## MgCdInBi (space group Pmmm)
HSE12s results
theoretical band-gap energy: 0.0 eV

## Mg3ZrSc2Pd6 (space group Immm)
HISS results
theoretical band-gap energy: 0.0 eV

## Ti2Ta2SeS (space group Imma)
r²SCAN+D3(BJ) results
theoretical band-gap energy: 0.0 eV

## ScZrBi (space group P4/nmm)
DFT-HSE06 results
theoretical band-gap energy: 0.0 eV